Computed values

BeAl2TeSe3 [P1] / hybrid DFT (HSE06) (remark: doubtful: it includes the strain energy of another functional's geometry) / formation energy referenced to the I-4 phases of BeAl2Te4 and BeAl2Se4 16.51 meV per atom
BeAl2Te2Se2 [P1] / WC (remark: doubtful: it includes the strain energy of another functional's geometry) / formation energy referenced to the I-4 phases of BeAl2Te4 and BeAl2Se4 14.96 meV per atom